Simulation summary

## Sc4AsSe3 (I4/mmm)
DFT (r2SCAN) results
density: 5.00 g cm⁻³
energy above the lowest-energy combination of other phases: 11 meV per atom
cohesive energy Ec: 5.11 eV per atom
total DOS at the Fermi energy: 0.45 per eV per atom

## K13Sr6O6 (P4/mmm)
DFT (r2SCAN) results
density: 1.56 g cm⁻³
energy above the lowest-energy combination of other phases: 77 meV per atom
cohesive energy Ec: 2.91 eV per atom
total DOS at the Fermi energy: 0.39 per eV per atom

## Mg2ZnN2 (I4/mmm)
DFT-PBEsol results
density: 2.96 g cm⁻³
energy above the lowest-energy combination of other phases: 10 meV per atom

## Al2GeO5 (Cmcm)
DFT (r2SCAN) results
density: 4.35 g cm⁻³
energy above the lowest-energy combination of other phases: 58 meV per atom
cohesive energy Ec: 5.86 eV per atom

## selenious anhydride (SeO2) (P212121)
r2SCAN+rVV10 results
density: 4.29 g cm⁻³
energy above the lowest-energy combination of other phases: 20 meV per atom
cohesive energy Ec: 3.53 eV per atom
lab value: SeO2 (selenolite, P42/mbc): density = 4.162 g/cm³

## Lu3ZrHgTl3 (P4mm)
DFT (r2SCAN) results
density: 12.33 g cm⁻³
energy above the lowest-energy combination of other phases: 42 meV per atom
cohesive energy Ec: 3.46 eV per atom
total DOS at the Fermi energy: 0.60 per eV per atom

## Ca2TiO4 (Fd-3m)
r2SCAN+U results
density: 3.39 g cm⁻³
energy above the lowest-energy combination of other phases: 87 meV per atom

## RhTa13O34 (P1)
r2SCAN+rVV10 results
density: 8.85 g cm⁻³
energy above the lowest-energy combination of other phases: 11 meV per atom
cohesive energy Ec: 7.41 eV per atom